{"compound": "massicot (lead(II) oxide)", "system": "temperature: 300, carriers: electrons, doping: 19", "method": "AMSET in r²SCAN with spin-orbit coupling", "Seebeck coefficient with 10¹⁹ electrons per cm³ at 300 K by AMSET [μV/K]": -262}